Computed values

PBEsol gives N3NbTa2 (Pmm2) (+1% uniaxial strain along [010]) a volume of 11.3 A^3/atom. TPSS gives Ir3Ru4 (P3m1) (at 12 GPa) a density of states N(E) averaged over approximately EF ± 0.4 eV of 0.831 states/eV per atom. PBEsol gives BaPbSe6V2 (P-6m2) a density of states N(E) averaged over approximately EF ± 0.2 eV of 0.784 states/eV per atom, an electron spin polarization in an energy window around EF of 71.76 % and a largest on-site spin moment of 1.089 Bohr magnetons. GLLB-SC gives Ga4N6ScY (Cm) (+2.4% biaxial strain in the (001) plane, other dimensions held) a hole conductivity effective mass (directional harmonic mean) of 1.915 m_0. PET-OMAD-S (machine-learned potential) gives CdO3Zn2 (P63mc) (+2.4% uniaxial strain along [0001]) a strain energy of 3.192 meV atom⁻¹ and a uniaxial stress (tension positive) of 3.377 GPa. LDA gives CdPbS2 (P3m1) (remark: doubtful: it includes the strain energy of another functional's geometry) a ΔEf of -0.52 eV per atom. revTPSS predicts that Mo3N4Zr (P-3m1) (at 6 GPa) has a density of states N(E) averaged over approximately EF ± 0.2 eV of 0.374 states/eV per atom. B3LYP predicts that ScAlN2 (C2/m) (-1.6% biaxial strain in the (010) plane) has a calculated direct gap Eg,dir of 3.350 eV. LDA predicts that AsGa3P2 (P3m1) has a ΔEf of -0.39 eV per atom. PBEsol gives D022 tantalum trialuminide (I4/mmm) (+2% uniaxial strain along [110]) a density of states N(E) averaged over approximately EF ± 0.2 eV of 0.162 states/eV per atom, a Fermi-surface average of vF of 3.410 10⁵ m/s, a strain energy of 5.629 meV atom⁻¹ and a uniaxial stress (tension positive) of 5.624 GPa. PET-OMAD-S (machine-learned potential) predicts that NbTiAlC (P3m1) has a volume of 13.9 A^3/atom. r²SCAN gives ordered Sc0.75Al0.25N (Cmmm) a calculated band-gap energy of 0.67 eV. GLLB-SC predicts that Ga5AlAs6 (P3m1) (-1.2% biaxial strain in the (0001) plane) has a calculated band-gap energy of 1.32 eV. PET-OMat-S+D3(BJ) (machine-learned potential) gives InGa2P3 (P3m1) an elastic tensor component C44 of 34.60 GPa, a νH of 0.273, an empirically estimated Vickers hardness of 6.013 GPa, a longitudinal wave speed cL in a polycrystal of 5.394 km s⁻¹, a transverse elastic wave velocity in the polycrystal of 3.015 km s⁻¹ and a Debye temperature from elastic constants of 357.0 K. In experiments on ScAlO3 (perovskite, Pnma), the density is 4.28 g/cm³. r²SCAN gives scandium orthoaluminate (P63/mmc) a density ρ of 3.850 g cm⁻³, an avg. NN distance rNN of 1.913 Å, a cell parameter a of 3.220 Å, a unit-cell edge length c of 11.52 Å and an Al-site bond length averaged over the 5 nearest neighbours of 1.861 Å. PBEsol predicts that ordered Cd0.5Hg0.5S0.5Se0.5 (P3m1) (-3% biaxial strain in the (0001) plane) has a softest optical mode frequency at q = 0 (negative if unstable) of 26.12 cm-1. PBE+D3(BJ) predicts that ordered Sn0.5Ge0.5Se2 (Cmmm) (remark: doubtful: it includes the strain energy of another functional's geometry) has a ΔEf of -0.04 eV per atom. PBE predicts that FeSn2Tm (Immm) has a ΔEf of -0.23 eV per atom. Stillinger-Weber (force field) gives Cd4Hg2SeTe5 (P3m1) (+2.4% biaxial strain in the (0001) plane, other dimensions held) a strain energy of 11.73 meV atom⁻¹ and an average in-plane stress (tensile positive) of 2.288 GPa. Experiment gives FePd (disordered fcc, Fm-3m) a saturation moment per atom of 1.5 μB (298 K, atomically disordered). SCAN gives L10 iron palladium (P4/mmm) (spins ferromagnetic) a net spin moment of 1.72 μB/atom. PBE predicts that a nanosheet of MoPdSe6Ti (+1.2% biaxial strain in its plane) has a density of states N(E) averaged over approximately EF ± 0.2 eV of 0.246 states/eV per atom, a strain energy of 2.419 meV atom⁻¹ and an average in-plane stress σ2D (+ tensile, − compressive) of 0.925 N/m. PBE+U predicts that rubidium iron molybdate (P-3m1) has a net spin moment of 0.42 μB/atom. PBEsol predicts that AgSn2 (Fm-3m) (on the lattice of IrSn2) has a softest optical mode frequency at q = 0 (negative if unstable) of 140.1 cm-1. PBE predicts that ZrCrN2 (P4/mmm) (+0.75% biaxial strain in the (001) plane) has a volume of 11.0 A^3/atom.